amorphous InGaZnO4, O atom (bonded to 2 Ga and 1 Zn at 1.84 to 1.98 Å) (the lower in coupling of 2 such), no defects, quench #7 by r²SCAN with semicore states (remark: such values missed their lab check; a learned potential made the glass; the sign means little, as η is near 1) → ¹⁷O quadrupolar coupling constant C_Q 5.07 MHz